Computed values

Crystal & Symmetry & Case & Functional & Remark & Integrated spin magnetization in the atom's Voronoi volume [electrons] \\
\hline
ZrHfO$_{4}$ & #7 & Y$_\text{Hf}$–Ti$_\text{Hf}$ center, polar orthorhombic phase, Hf and Zr in alternate (001) planes, charge 0, spin 1/2, about C1 symmetry, nucleus: Zr with 7 O at 2.03 to 2.29 Å, 2.27 Å from the atom with the most spin & PBEsol on HSE06 geometries & a lower, rearranged state exists & -0.004 \\